Relaxed structures from a DFT study of interstitial H near the interface of amorphous Al2O3 on bixbyite In2O3(001)

They can include metastable forms and reference structures, such as a clean host or a free molecule. Learned potentials proposed many of the starting structures, and made any amorphous part.

A periodic cell (Al44HIn48O138, charge +1), relaxed in r2SCAN:
231
Lattice="10.1571 0 0 0 10.1571 0 0 0 26.5713" pbc="T T T"
O 6.488 4.039 0.113
O 1.952 4.514 0.266
O 3.874 9.467 0.325
In 2.67 7.774 0.955
In 7.871 2.698 1.115
In 0.08 4.961 1.089
In 7.604 7.76 1.148
In 0.21 9.839 1.067
In 5.283 0.569 1.238
In 2.702 2.784 1.232
In 5.352 5.434 1.27
O 9.31 1.248 2.086
O 1.197 6.443 2.136
O 6.305 9.1 2.129
O 4.198 4.029 2.222
O 4.004 6.793 2.332
O 1.719 9.174 2.407
O 3.66 1.335 2.536
O 8.734 4.137 2.48
O 6.795 6.344 2.528
O 9.074 8.666 2.466
O 6.498 1.742 2.612
O 1.365 3.636 2.675
In 7.822 0.127 3.322
In 2.653 5.245 3.314
In 9.974 2.676 3.683
In 0.479 7.765 3.652
In 5.517 7.764 3.672
In 4.916 2.677 3.76
In 2.662 0.157 3.99
In 7.792 5.227 4.065
O 1.348 1.705 4.832
O 6.442 3.678 4.826
O 9.106 6.814 4.803
O 4.001 8.727 4.758
O 8.741 1.271 4.866
O 3.656 4.14 4.903
O 1.729 6.358 4.88
O 6.79 9.194 4.853
O 6.318 6.441 5.238
O 1.249 9.112 5.208
O 4.098 1.336 5.274
O 9.208 4.033 5.261
In 0.153 0.497 6.222
In 2.685 2.707 6.223
In 7.776 2.696 6.229
In 5.219 4.9 6.239
In 0.159 5.588 6.222
In 2.672 7.778 6.215
In 7.755 7.782 6.21
In 5.228 9.968 6.208
O 6.337 1.363 7.186
O 1.268 4.051 7.208
O 4.099 6.441 7.199
O 9.186 9.121 7.183
O 3.642 9.206 7.547
O 1.718 1.282 7.585
O 9.115 1.729 7.643
O 6.799 4.126 7.56
O 8.734 6.363 7.555
O 6.412 8.752 7.627
O 4.024 3.663 7.675
O 1.341 6.822 7.653
In 7.756 0.167 8.403
In 2.685 5.245 8.432
In 4.864 7.794 8.748
In 0.501 2.703 8.759
In 5.574 2.706 8.774
In 9.953 7.788 8.761
In 2.679 0.165 9.104
In 7.773 5.248 9.087
O 6.419 6.829 9.839
O 4.02 1.731 9.932
O 9.121 3.664 9.872
O 1.329 8.76 9.905
O 8.725 9.221 9.948
O 6.797 1.282 9.95
O 1.718 4.128 9.986
O 3.637 6.382 9.969
O 6.376 4.066 10.31
O 9.195 6.439 10.333
O 4.089 9.152 10.324
O 1.251 1.363 10.363
In 5.202 0.53 11.318
In 2.682 2.679 11.335
In 7.791 2.714 11.278
In 0.143 4.884 11.29
In 5.258 5.612 11.272
In 2.685 7.822 11.3
In 7.732 7.795 11.273
In 0.121 9.998 11.311
O 4.149 4.031 12.159
O 6.284 9.133 12.242
O 1.235 6.432 12.338
O 9.186 1.373 12.398
O 6.433 1.81 12.645
O 8.76 4.126 12.645
O 6.811 6.377 12.616
O 4.033 6.878 12.687
O 9.098 8.764 12.662
O 1.678 9.185 12.697
O 1.369 3.648 12.754
O 3.626 1.308 12.855
In 7.677 0.13 13.424
In 2.743 5.264 13.35
In 4.936 2.751 13.835
In 0.409 7.737 13.805
In 9.993 2.756 13.913
In 5.522 7.755 13.924
In 7.888 5.333 14.15
In 2.579 0.078 14.283
O 3.85 4.275 14.8
O 8.95 6.991 14.929
O 6.982 8.981 14.904
O 4.152 9.02 15.025
O 1.048 1.422 15.103
O 6.734 3.578 15.084
O 8.668 1.129 15.226
O 5.769 1.258 15.227
O 2.104 6.264 15.212
O 9.371 4.211 15.339
O 6.129 6.172 15.267
O 1.145 8.898 15.506
Al 7.231 2.003 15.792
Al 7.993 8.083 15.966
Al 4.779 0.12 16.104
Al 10.091 0.209 16.069
Al 6.03 4.747 16.241
O 3.317 1.113 16.304
Al 3.081 4.935 16.264
O 1.623 3.886 16.428
Al 1.743 7.317 16.599
Al 1.921 2.098 16.732
Al 0.089 4.826 16.718
O 9.166 9.06 16.945
O 4.632 4.094 17.111
O 0.217 6.576 17.277
O 7.461 4.886 17.387
O 7.074 7.619 17.385
O 0.687 0.994 17.552
O 7.314 2.059 17.56
O 2.91 6.188 17.589
H 1.647 9.482 17.565
O 5.57 9.89 17.606
O 1.628 8.618 18.024
O 9.774 3.963 18.292
Al 8.006 3.486 18.399
Al 7.558 6.311 18.416
Al 9.842 8.099 18.382
O 2.443 2.784 18.471
Al 4.169 3.213 18.554
Al 5.852 8.3 18.604
Al 6.522 0.811 18.723
O 4.146 8.024 19.068
Al 0.726 0.748 19.333
Al 1.09 3.617 19.344
O 5.015 1.831 19.376
Al 3.333 6.234 19.38
O 6.178 6.593 19.404
O 8.881 6.936 19.456
O 4.282 4.583 19.641
Al 2.697 8.784 19.625
O 6.838 9.402 19.605
O 9.775 9.511 19.614
O 6.941 3.912 19.715
O 2.435 0.348 19.782
O 7.718 1.438 20.046
O 0.265 2.24 20.163
O 1.884 4.905 20.226
O 1.997 7.325 20.242
Al 5.936 5.303 20.588
Al 8.239 9.827 20.675
Al 3.939 1.084 20.77
Al 6.489 2.568 20.912
O 4.236 6.262 21.213
Al 8.556 6.775 21.271
Al 3.68 4.274 21.416
O 3.092 2.513 21.502
Al 9.252 2.281 21.584
Al 1.643 6.168 21.639
O 5.524 1.218 21.728
O 7.288 5.678 21.732
O 3.675 9.447 21.679
O 5.436 3.946 21.772
O 7.904 8.37 21.804
O 9.19 0.541 22.003
O 10.039 6.105 22.003
O 7.742 2.947 22.113
Al 4.004 7.692 22.234
O 0.143 3.391 22.515
O 2.475 4.694 22.678
Al 1.828 2.87 22.821
O 2.382 7.37 22.84
O 1.499 0.974 22.913
Al 6.923 4.24 23.094
Al 2.925 10.131 23.168
Al 0.013 0.082 23.404
Al 9.947 4.955 23.418
Al 6.956 8.303 23.356
Al 5.739 1.19 23.478
O 5.228 7.765 23.496
O 0.099 8.574 23.947
O 6.921 10.036 23.969
O 4.113 0.888 24.081
O 6.145 2.743 24.154
O 8.418 4.67 24.171
O 6.114 5.41 24.16
O 7.949 7.372 24.442
Al 1.742 7.706 24.54
O 1.669 3.155 24.596
O 0.852 5.879 24.559
O 2.486 9.351 24.633
O 9.501 1.069 24.771
Al 4.829 6.352 24.917
Al 2.329 4.881 25.161
O 4.111 4.588 25.312
Al 7.48 5.792 25.276
Al 7.936 0.366 25.377
O 3.129 6.809 25.428
Al 9.445 7.776 25.401
Al 0.476 2.262 25.577
Al 5.269 3.271 25.583
Al 3.229 0.469 25.731
O 6.018 6.736 26.295
O 0.882 8.076 26.315
O 8.614 9.158 26.306
O 4.217 2 26.408
O 1.596 1.17 26.517
O 6.938 1.189 26.502
O 8.79 6.345 26.547
O 9.589 3.234 26.551

A periodic cell (Al44HIn48O138, charge +1), relaxed in r2SCAN:
231
Lattice="10.1571 0 0 0 10.1571 0 0 0 26.5713" pbc="T T T"
O 6.494 4.049 0.114
O 1.962 4.528 0.275
O 3.879 9.486 0.338
In 2.679 7.782 0.951
In 7.876 2.708 1.113
In 0.083 4.974 1.078
In 7.602 7.767 1.142
In 0.213 9.844 1.063
In 5.291 0.581 1.243
In 2.706 2.795 1.236
In 5.347 5.443 1.255
O 9.314 1.252 2.088
O 1.201 6.447 2.136
O 6.308 9.106 2.134
O 4.206 4.039 2.228
O 4.008 6.801 2.334
O 1.721 9.177 2.409
O 3.665 1.343 2.543
O 8.744 4.142 2.478
O 6.796 6.345 2.522
O 9.076 8.668 2.465
O 6.508 1.748 2.619
O 1.374 3.639 2.683
In 7.827 0.128 3.318
In 2.66 5.249 3.309
In 0.483 7.766 3.645
In 9.982 2.674 3.677
In 5.524 7.761 3.666
In 4.921 2.679 3.759
In 2.671 0.153 3.987
In 7.794 5.224 4.055
O 1.354 1.699 4.832
O 6.45 3.673 4.827
O 9.113 6.808 4.799
O 4.01 8.723 4.761
O 8.75 1.264 4.868
O 3.661 4.137 4.907
O 1.735 6.354 4.878
O 6.8 9.189 4.854
O 6.325 6.435 5.237
O 1.258 9.105 5.21
O 4.109 1.33 5.278
O 9.212 4.027 5.258
In 0.162 0.488 6.218
In 2.693 2.697 6.217
In 7.786 2.686 6.224
In 5.228 4.89 6.233
In 0.167 5.578 6.21
In 2.68 7.77 6.209
In 7.764 7.773 6.202
In 5.238 9.958 6.202
O 6.35 1.347 7.187
O 1.272 4.038 7.204
O 4.106 6.428 7.191
O 9.196 9.11 7.183
O 1.732 1.268 7.586
O 9.124 1.716 7.645
O 6.804 4.109 7.557
O 8.743 6.352 7.551
O 1.348 6.809 7.647
O 6.425 8.739 7.627
O 3.656 9.193 7.552
O 4.032 3.645 7.677
In 7.769 0.149 8.401
In 2.687 5.226 8.416
In 4.877 7.777 8.737
In 9.962 7.773 8.75
In 0.515 2.685 8.755
In 5.579 2.675 8.763
In 2.699 0.151 9.103
In 7.783 5.229 9.073
O 6.426 6.808 9.838
O 4.036 1.707 9.948
O 9.13 3.649 9.863
O 3.637 6.366 9.944
O 1.341 8.745 9.896
O 6.803 1.245 9.955
O 1.732 4.107 9.987
O 8.74 9.2 9.954
O 6.385 4.032 10.292
O 9.205 6.42 10.329
O 4.114 9.127 10.338
O 1.271 1.343 10.363
In 5.237 5.555 11.22
In 5.215 0.504 11.337
In 2.69 2.651 11.344
In 7.803 2.689 11.261
In 0.152 4.86 11.283
In 2.682 7.798 11.284
In 7.756 7.769 11.265
In 0.152 9.974 11.314
O 4.152 3.998 12.172
O 1.231 6.41 12.335
O 6.316 9.1 12.298
O 9.214 1.361 12.37
O 6.446 1.792 12.637
O 8.774 4.093 12.638
O 6.809 6.316 12.577
O 4.014 6.804 12.634
O 9.105 8.761 12.676
O 1.718 9.169 12.698
O 1.37 3.626 12.751
O 3.64 1.28 12.894
In 7.725 0.136 13.411
In 2.72 5.24 13.369
In 4.929 2.738 13.849
In 5.529 7.615 13.809
In 0.446 7.726 13.813
In 10.02 2.712 13.911
In 7.878 5.274 14.131
In 2.633 0.03 14.342
O 3.801 4.25 14.821
O 8.896 6.988 14.821
O 4.25 8.97 14.912
O 6.922 8.97 15.013
O 1.101 1.415 15.113
O 6.669 3.594 15.067
O 8.689 1.107 15.183
O 5.852 1.236 15.192
O 2.114 6.319 15.231
O 6.138 6.171 15.257
O 9.279 4.099 15.362
O 1.134 8.914 15.47
Al 7.29 2.061 15.762
Al 5.51 9.807 15.777
Al 8.033 8 15.983
Al 10.147 0.166 16.104
Al 6.012 4.761 16.267
Al 3.024 4.952 16.279
O 3.28 1.224 16.373
O 1.546 3.913 16.394
Al 10.144 4.776 16.734
Al 1.641 7.306 16.685
Al 1.804 2.163 16.769
O 9.132 9.054 16.915
H 3.771 0.813 17.098
O 4.604 4.132 17.128
O 0.055 6.514 17.174
O 7.454 4.866 17.396
O 7.071 7.585 17.385
O 7.284 2.063 17.526
O 5.585 9.851 17.513
O 0.566 1.101 17.554
O 2.806 6.13 17.643
O 1.427 8.501 18.045
O 9.733 3.941 18.332
Al 7.973 3.445 18.437
Al 7.586 6.294 18.436
Al 9.834 8.15 18.391
O 2.398 2.829 18.466
Al 4.133 3.231 18.564
Al 5.835 8.267 18.613
Al 6.468 0.819 18.686
O 4.113 8.006 18.976
Al 0.713 0.723 19.297
O 4.939 1.78 19.305
Al 1.057 3.622 19.389
Al 3.306 6.219 19.415
O 6.19 6.596 19.408
Al 2.573 8.727 19.371
O 8.893 6.953 19.469
O 6.762 9.426 19.603
O 9.694 9.554 19.614
O 2.425 0.289 19.746
O 6.889 3.924 19.715
O 4.253 4.575 19.675
O 7.674 1.469 19.992
O 0.279 2.215 20.192
O 1.847 4.92 20.26
O 2.084 7.346 20.323
Al 5.921 5.336 20.62
Al 8.19 9.861 20.665
Al 3.918 1.027 20.766
Al 6.503 2.589 20.926
O 4.281 6.283 21.222
Al 8.561 6.803 21.282
Al 3.695 4.253 21.445
O 3.094 2.495 21.505
Al 9.289 2.294 21.616
O 5.532 1.25 21.71
O 7.303 5.689 21.736
Al 1.65 6.187 21.669
O 5.448 3.957 21.797
O 7.874 8.392 21.796
O 3.723 9.518 21.758
O 9.148 0.558 22.016
O 10.042 6.136 22.027
O 7.771 2.973 22.1
Al 3.984 7.741 22.204
O 0.162 3.418 22.533
O 2.5 4.693 22.701
Al 1.84 2.874 22.835
O 1.478 0.989 22.927
O 2.397 7.373 22.876
Al 6.936 4.253 23.098
Al 2.921 0.014 23.196
Al 10.152 0.089 23.399
Al 9.95 4.977 23.431
Al 6.935 8.314 23.353
Al 5.725 1.206 23.467
O 5.212 7.768 23.494
O 0.104 8.586 23.95
O 6.899 10.046 23.973
O 4.101 0.946 24.104
O 6.163 2.75 24.154
O 8.423 4.683 24.18
O 6.118 5.418 24.163
O 7.946 7.389 24.435
O 1.681 3.155 24.613
O 0.861 5.885 24.573
Al 1.754 7.727 24.556
O 2.49 9.377 24.655
O 9.493 1.077 24.775
Al 4.83 6.381 24.897
Al 2.336 4.885 25.165
O 4.117 4.605 25.315
Al 7.479 5.809 25.274
Al 7.925 0.375 25.373
Al 9.443 7.792 25.397
O 3.136 6.831 25.455
Al 0.477 2.264 25.579
Al 5.276 3.285 25.578
Al 3.233 0.492 25.748
O 6.023 6.753 26.291
O 0.878 8.09 26.322
O 8.608 9.169 26.305
O 4.226 2.022 26.427
O 1.597 1.182 26.532
O 6.94 1.199 26.51
O 8.792 6.357 26.543
O 9.595 3.243 26.553

A periodic cell (Al44HIn48O138, charge -1), relaxed in r2SCAN:
231
Lattice="10.1571 0 0 0 10.1571 0 0 0 26.5713" pbc="T T T"
O 6.566 4.03 0.135
O 1.954 4.559 0.205
O 3.864 9.427 0.333
In 2.638 7.731 0.927
In 0.084 4.951 1.031
In 7.873 2.678 1.147
In 7.582 7.719 1.139
In 0.197 9.803 1.074
In 2.704 2.816 1.181
In 5.279 5.402 1.168
In 5.26 0.544 1.257
O 9.297 1.216 2.094
O 1.172 6.421 2.126
O 6.293 9.073 2.124
O 4.192 4.011 2.226
O 3.976 6.765 2.292
O 1.705 9.133 2.404
O 3.634 1.326 2.525
O 8.751 4.13 2.477
O 6.745 6.295 2.491
O 9.055 8.631 2.463
O 6.485 1.713 2.629
O 1.362 3.618 2.638
In 7.808 0.096 3.323
In 2.64 5.222 3.297
In 0.464 7.734 3.646
In 5.496 7.72 3.642
In 9.974 2.662 3.668
In 4.892 2.656 3.754
In 2.648 0.132 3.97
In 7.765 5.201 4.035
O 3.986 8.691 4.727
O 1.335 1.683 4.807
O 6.425 3.655 4.813
O 9.085 6.779 4.782
O 6.771 9.156 4.835
O 8.731 1.25 4.853
O 3.634 4.115 4.895
O 1.714 6.328 4.862
O 9.189 4.006 5.244
O 6.299 6.411 5.216
O 1.24 9.086 5.192
O 4.079 1.304 5.259
In 0.14 0.471 6.209
In 2.669 2.676 6.216
In 7.761 2.672 6.219
In 5.205 4.872 6.231
In 0.139 5.554 6.209
In 2.66 7.748 6.201
In 7.738 7.749 6.196
In 5.214 9.935 6.189
O 9.168 9.089 7.142
O 6.321 1.335 7.151
O 1.249 4.016 7.191
O 4.084 6.413 7.179
O 6.784 4.101 7.546
O 8.712 6.328 7.533
O 3.633 9.176 7.516
O 1.704 1.249 7.551
O 9.101 1.7 7.623
O 1.324 6.779 7.62
O 6.395 8.72 7.602
O 4.009 3.638 7.654
In 7.737 0.14 8.385
In 2.664 5.209 8.428
In 9.937 7.746 8.741
In 4.857 7.763 8.74
In 0.478 2.675 8.756
In 5.555 2.68 8.768
In 2.673 0.134 9.083
In 7.759 5.221 9.091
O 9.094 3.644 9.847
O 6.41 6.801 9.824
O 1.331 8.714 9.836
O 6.771 1.26 9.909
O 3.995 1.712 9.896
O 3.636 6.342 9.938
O 8.711 9.168 9.886
O 1.684 4.104 9.977
O 1.254 1.326 10.301
O 6.342 4.05 10.295
O 9.198 6.397 10.318
O 4.084 9.116 10.293
In 5.18 0.51 11.302
In 2.638 2.654 11.33
In 7.762 2.701 11.275
In 0.111 4.82 11.338
In 5.249 5.597 11.301
In 2.679 7.751 11.271
In 7.734 7.766 11.261
In 0.111 9.967 11.251
O 4.087 4.034 12.142
O 9.162 1.35 12.203
O 6.313 9.132 12.194
O 1.228 6.371 12.342
O 6.354 1.813 12.596
O 6.829 6.35 12.604
O 9.101 8.744 12.597
O 1.673 9.117 12.567
O 8.729 4.092 12.658
O 4.029 6.842 12.688
O 3.601 1.291 12.769
O 1.323 3.566 12.783
In 7.725 0.175 13.376
In 2.702 5.215 13.42
In 4.895 2.78 13.782
In 0.393 7.733 13.754
In 5.583 7.79 13.884
In 9.929 2.612 13.995
In 2.565 0.014 14.133
In 7.941 5.324 14.191
O 0.792 0.935 14.829
O 3.84 4.209 14.845
O 8.349 1.489 14.88
O 8.944 7.042 14.883
O 4.227 9.073 14.863
O 7.022 9.077 14.88
O 6.643 3.717 15.074
O 5.478 1.434 15.339
O 2.103 6.085 15.299
O 6.179 6.301 15.269
O 9.477 4.229 15.355
O 1.37 8.591 15.415
Al 7.035 2.117 15.757
Al 8.091 8.22 15.919
Al 4.618 0.123 16.097
O 2.9 0.643 16.312
Al 3.123 4.925 16.327
Al 6.055 4.904 16.256
Al 0.691 10.043 16.34
O 1.73 3.778 16.59
Al 1.719 7.241 16.634
Al 0.173 4.741 16.787
O 9.333 9.117 16.857
Al 2.25 2.121 17.172
H 3.966 2.329 17.218
O 4.705 4.467 17.243
O 0.179 6.501 17.289
O 7.53 4.945 17.364
O 7.19 7.745 17.368
O 7.251 2.144 17.529
O 5.549 9.973 17.55
O 0.763 1.166 17.646
O 2.904 6.226 17.653
O 1.461 8.657 17.899
Al 9.882 8.148 18.345
Al 8.005 3.528 18.401
O 9.788 3.993 18.431
Al 7.593 6.38 18.365
Al 4.2 3.291 18.543
Al 5.896 8.399 18.505
Al 6.49 0.899 18.689
O 2.433 2.908 18.841
O 4.178 8.156 18.93
Al 2.601 8.816 19.235
Al 3.632 6.404 19.327
O 6.12 6.606 19.272
Al 0.737 0.783 19.375
O 5.058 1.908 19.478
O 8.864 7.011 19.46
Al 1.044 3.672 19.594
O 6.818 9.471 19.566
O 9.752 9.561 19.636
O 6.906 3.969 19.693
O 4.221 4.646 19.724
O 2.461 0.317 19.792
O 7.706 1.492 20.008
O 2.086 7.358 20.089
O 0.255 2.228 20.3
Al 5.902 5.341 20.557
Al 8.208 9.917 20.646
O 1.822 4.831 20.704
Al 3.953 1.077 20.803
Al 6.474 2.598 20.883
O 4.341 6.428 21.166
Al 8.476 6.869 21.239
Al 3.626 4.269 21.521
Al 1.505 6.43 21.46
O 3.099 2.468 21.601
Al 9.291 2.325 21.701
O 7.24 5.755 21.704
O 5.568 1.24 21.769
O 5.437 3.986 21.778
O 7.835 8.45 21.794
O 3.74 9.534 21.791
O 9.969 6.228 21.979
O 9.124 0.579 22.061
O 7.761 3.027 22.079
Al 3.999 7.781 22.221
O 0.217 3.44 22.623
O 2.347 7.363 22.751
O 1.456 0.967 22.966
Al 1.908 2.845 22.964
Al 6.885 4.28 23.054
O 2.841 4.492 23.135
Al 2.917 0.028 23.199
Al 10.135 0.073 23.414
Al 9.929 5.029 23.382
Al 6.92 8.336 23.354
Al 5.714 1.21 23.504
O 5.202 7.785 23.53
O 0.095 8.563 23.938
O 6.878 10.042 24.015
O 4.088 0.931 24.142
O 8.399 4.718 24.126
O 6.15 2.758 24.172
O 6.082 5.415 24.157
O 7.935 7.394 24.421
O 0.868 5.878 24.505
Al 1.736 7.67 24.49
O 2.498 9.317 24.623
O 1.706 3.022 24.731
O 9.471 1.033 24.806
Al 4.846 6.406 24.908
Al 2.429 4.816 25.042
Al 7.472 5.806 25.249
O 3.135 6.791 25.339
Al 7.906 0.346 25.405
Al 9.436 7.772 25.388
Al 0.455 2.193 25.623
Al 5.33 3.247 25.643
O 4.221 4.632 25.616
Al 3.212 0.438 25.753
O 6.048 6.771 26.282
O 0.875 8.052 26.299
O 8.601 9.137 26.319
O 4.231 1.978 26.445
O 6.917 1.182 26.527
O 8.793 6.335 26.516
O 1.576 1.099 26.568
O 9.579 3.196 26.569

A periodic cell (Al44HIn48O138, charge -1), relaxed in r2SCAN:
231
Lattice="10.1571 0 0 0 10.1571 0 0 0 26.5713" pbc="T T T"
O 1.573 1.094 -0.002
O 9.573 3.184 0.003
O 6.549 4.015 0.142
O 1.946 4.536 0.203
O 3.861 9.423 0.339
In 2.642 7.722 0.925
In 0.081 4.944 1.03
In 7.869 2.669 1.149
In 7.579 7.714 1.141
In 0.196 9.794 1.073
In 2.7 2.804 1.185
In 5.281 5.396 1.177
In 5.259 0.537 1.259
O 9.3 1.209 2.102
O 1.174 6.411 2.128
O 6.293 9.069 2.132
O 4.189 4.006 2.229
O 3.978 6.761 2.302
O 1.706 9.128 2.408
O 3.637 1.321 2.533
O 8.751 4.123 2.481
O 6.747 6.291 2.498
O 9.055 8.624 2.467
O 6.486 1.707 2.635
O 1.365 3.611 2.648
In 7.812 0.092 3.326
In 2.641 5.218 3.301
In 0.47 7.732 3.647
In 5.499 7.718 3.648
In 9.976 2.658 3.672
In 4.897 2.655 3.756
In 2.651 0.13 3.975
In 7.773 5.201 4.039
O 3.993 8.695 4.737
O 1.341 1.683 4.82
O 6.432 3.653 4.819
O 9.093 6.782 4.789
O 6.778 9.157 4.844
O 8.736 1.248 4.862
O 3.642 4.117 4.9
O 1.721 6.331 4.868
O 6.309 6.413 5.223
O 1.244 9.088 5.2
O 4.087 1.306 5.267
O 9.198 4.008 5.25
In 0.149 0.475 6.218
In 2.678 2.679 6.221
In 7.772 2.674 6.224
In 5.215 4.873 6.234
In 0.149 5.559 6.214
In 2.668 7.753 6.207
In 7.748 7.753 6.202
In 5.223 9.939 6.196
O 6.332 1.338 7.167
O 1.261 4.022 7.195
O 4.096 6.418 7.182
O 9.177 9.096 7.156
O 8.728 6.337 7.54
O 3.641 9.182 7.527
O 1.716 1.255 7.57
O 9.113 1.707 7.636
O 6.797 4.104 7.551
O 1.335 6.789 7.63
O 6.408 8.728 7.611
O 4.023 3.639 7.659
In 7.748 0.145 8.399
In 2.681 5.217 8.426
In 4.867 7.771 8.746
In 9.955 7.765 8.748
In 0.499 2.679 8.765
In 5.568 2.681 8.773
In 2.688 0.144 9.101
In 7.774 5.228 9.09
O 6.426 6.807 9.82
O 6.784 1.265 9.932
O 4.013 1.718 9.915
O 9.117 3.652 9.859
O 3.646 6.353 9.943
O 1.342 8.733 9.857
O 8.734 9.193 9.909
O 1.717 4.103 9.973
O 1.263 1.343 10.339
O 6.365 4.047 10.295
O 9.212 6.414 10.317
O 4.102 9.128 10.304
In 5.191 0.522 11.338
In 7.779 2.7 11.275
In 0.15 4.854 11.311
In 5.262 5.591 11.287
In 2.693 7.777 11.282
In 7.747 7.783 11.263
In 0.134 9.983 11.294
In 2.68 2.66 11.356
O 4.139 4.024 12.176
O 6.323 9.135 12.206
O 9.16 1.364 12.294
O 1.249 6.398 12.338
O 6.42 1.816 12.649
O 8.759 4.101 12.645
O 6.843 6.347 12.577
O 9.114 8.761 12.619
O 1.701 9.138 12.605
O 4.049 6.841 12.667
O 3.641 1.285 12.809
O 1.365 3.637 12.752
In 7.721 0.158 13.421
In 2.741 5.247 13.421
In 0.414 7.731 13.778
In 9.972 2.706 13.931
In 4.919 2.756 13.851
In 5.575 7.756 13.876
In 7.94 5.319 14.167
In 2.565 10.155 14.232
O 0.915 1.183 14.774
O 3.874 4.26 14.863
O 8.933 7.027 14.856
O 4.223 8.989 14.915
O 6.998 9.025 14.874
O 6.724 3.626 15.11
O 8.599 1.22 15.182
O 6.224 6.231 15.224
O 5.675 1.323 15.268
O 9.459 4.215 15.347
O 2.15 6.252 15.269
O 1.146 8.796 15.447
Al 7.176 2.035 15.807
Al 8.021 8.125 15.925
Al 4.722 0.093 16.063
Al 0.084 0.206 16.066
O 3.095 0.799 16.18
Al 6.082 4.855 16.253
Al 3.122 5.015 16.333
O 1.731 3.843 16.529
Al 1.65 7.351 16.645
Al 0.153 4.762 16.781
O 9.162 9.134 16.887
Al 2.242 2.132 17.037
H 4.03 2.388 17.172
O 0.113 6.526 17.221
O 4.707 4.55 17.252
O 7.537 4.924 17.38
O 7.1 7.668 17.356
O 0.722 1.166 17.504
O 7.288 2.12 17.573
O 5.568 9.955 17.565
O 2.826 6.241 17.671
O 1.425 8.59 17.993
Al 9.846 8.193 18.339
Al 8.015 3.524 18.429
O 9.794 3.998 18.416
Al 7.582 6.356 18.39
Al 4.191 3.291 18.508
Al 5.88 8.373 18.534
Al 6.485 0.881 18.716
O 2.411 2.87 18.753
O 4.168 8.123 18.951
Al 0.742 0.773 19.259
Al 3.583 6.374 19.337
O 6.142 6.605 19.336
Al 2.587 8.786 19.275
O 5.052 1.903 19.476
O 8.862 7.018 19.458
Al 1.054 3.643 19.563
O 6.815 9.452 19.581
O 9.724 9.594 19.604
O 6.911 3.961 19.711
O 4.205 4.622 19.715
O 2.452 0.314 19.754
O 7.696 1.479 20.042
O 0.244 2.197 20.24
O 2.117 7.336 20.164
Al 5.896 5.33 20.582
O 1.816 4.806 20.676
Al 8.21 9.902 20.653
Al 3.93 1.069 20.783
Al 6.453 2.585 20.896
O 4.33 6.372 21.196
Al 8.475 6.849 21.241
Al 3.619 4.26 21.512
Al 1.509 6.382 21.496
Al 9.272 2.297 21.65
O 3.079 2.461 21.578
O 7.244 5.732 21.727
O 5.54 1.223 21.77
O 5.427 3.966 21.785
O 7.839 8.431 21.8
O 3.714 9.509 21.778
O 9.964 6.2 21.987
O 9.126 0.56 22.059
O 7.75 3.002 22.089
Al 3.983 7.754 22.216
O 0.198 3.414 22.587
O 2.346 7.334 22.784
Al 1.885 2.827 22.941
O 1.456 0.952 22.966
Al 6.886 4.26 23.062
O 2.805 4.485 23.114
Al 2.913 0.008 23.198
Al 10.132 0.063 23.413
Al 9.92 4.995 23.382
Al 6.913 8.318 23.353
Al 5.706 1.194 23.502
O 5.193 7.769 23.526
O 0.09 8.553 23.944
O 6.871 10.027 24.015
O 4.082 0.914 24.143
O 8.396 4.694 24.141
O 6.144 2.74 24.177
O 6.079 5.398 24.166
O 7.926 7.381 24.427
O 0.857 5.855 24.512
Al 1.731 7.659 24.504
O 2.49 9.308 24.631
O 1.681 3.015 24.713
O 9.466 1.019 24.81
Al 4.835 6.39 24.909
Al 2.408 4.793 25.035
Al 7.468 5.793 25.251
Al 7.9 0.334 25.403
O 3.13 6.789 25.366
Al 9.429 7.761 25.389
Al 0.446 2.183 25.623
Al 5.317 3.239 25.639
O 4.201 4.617 25.593
Al 3.208 0.428 25.752
O 6.039 6.757 26.287
O 0.866 8.04 26.307
O 8.594 9.126 26.322
O 4.225 1.969 26.446
O 6.918 1.167 26.535
O 8.786 6.324 26.521
